DFT-PBEsol gives the (10-10) surface of Ti6N2O (P-31m) (8.9 Å film) a vacuum work function of 3.19 eV.
r²SCAN+SOC gives P replacing S (next to 3 W) in a sheet of TaW2SnS8 (1 in every 32 substituted) a vacuum work function of 5.95 eV.
HISS gives Fe4Pt(110) surface (I4/m) (thickness t = 4.6 Å) (remark: doubtful) a vacuum work function of 3.59 eV.
HSE03 gives the (100) surface of TaW6 (I4/mmm) (4.8 Å film) a vacuum work function of 4.10 eV.
DFT (r2SCAN) predicts that Sc5GeS5(010) surface (C2/m) (thickness t = 7.8 Å) has a vacuum work function of 3.65 eV.
MGGAC gives the (100) surface of IrRhCo2 (I-4m2) (7.2 Å film) a vacuum work function of 4.70 eV.
r²SCAN+rVV10 gives the (101) surface of Ni3CuAl2 (P4/mmm) (8.2 Å film) a vacuum work function of 4.27 eV.
r²SCAN+SOC gives Ti2TaMo2(0001) surface (R-3m) (thickness t = 9.2 Å) a vacuum work function of 3.61 eV.
HSEsol+SOC gives RuN2(100) surface (Pnnm) (thickness t = 10.2 Å) a vacuum work function of 4.51 eV.
vdW-DF3-opt1 predicts that Sb replacing Hf in a sheet of HfTaS2Se2 (1 in every 6 substituted) (remark: doubtful) has a vacuum work function of 5.15 eV.
r²SCAN+SOC gives Ag2Cu3Al8(110) surface (Cmmm) (thickness t = 6.8 Å) a vacuum work function of 4.47 eV.
DFT-PBEsol predicts that the (010) surface of Sr2Ga2Ge (C2/m) (6.3 Å film) has a vacuum work function of 3.09 eV.
DFT-PBEsol gives the (101) surface of Ti5Fe4Ga (P4/mmm) (5.7 Å film) a vacuum work function of 4.00 eV.
r²SCAN+rVV10 gives PtNi3Cu2Al4(11-20) surface (P3m1) (thickness t = 4.0 Å) a vacuum work function of 4.69 eV.
optB88-vdW predicts that Ba2Mg6In(100) surface (C2/m) (thickness t = 10.6 Å) has a vacuum work function of 2.78 eV.
r²SCAN+D3(BJ) gives 4H-Ag(10-11) surface (thickness t = 4.2 Å) (remark: doubtful) a vacuum work function of 4.49 eV. In experiments on Ag (Fm-3m), the work function is 4.7 eV (clean surface).
optPBE-vdW gives Cu4MnSe4(001) surface (I-42m) (thickness t = 22.2 Å) a vacuum work function of 4.68 eV.
HISS predicts that the (11-20) surface of Ti4AuZnC2 (P-6m2) (4.5 Å film) has a vacuum work function of 3.47 eV.
SOGGA predicts that YMn2PN(100) surface (Cmcm) (thickness t = 3.6 Å) has a vacuum work function of 3.65 eV.
r²SCAN+SOC gives PtPd2Au(11-20) surface (R-3m) (thickness t = 11.1 Å) a vacuum work function of 4.95 eV.
DFT (r2SCAN) gives the (100) surface of Mg2LaPd2 (I4/mmm) (10.3 Å film) a vacuum work function of 3.48 eV.
hybrid DFT (HSE06) gives NbMoN(100) surface (P4/nmm) (thickness t = 7.7 Å) a vacuum work function of 3.73 eV.
DFT (r2SCAN) gives U2CrN3(010) surface (Immm) (thickness t = 3.7 Å) a vacuum work function of 2.65 eV.
HSE12s gives Cu2GeTe3(010) surface (Imm2) (thickness t = 18.8 Å) a vacuum work function of 4.87 eV.